Simulation summary

compound; case; method; remark; shortest bond from adsorbate O to surface Ti [Å]
Ti(C5Me5)(OMe)3 adsorbed on bare C54-TiSi2(001); molecularly adsorbed at 0.64 per nm²; rev-vdW-DF2; "partly dissociated, with a bond stretched by over 18%; the thin slab distorts; the surface is metastable, as it has a lower form"; 1.95
HCOOH adsorbed on the clean TiN(100) surface; molecularly adsorbed at 0.86 per nm²; rev-vdW-DF2; "the program warned about an electronic state; at best metastable, as a reacted form is lower in r2SCAN+rVV10"; 2.20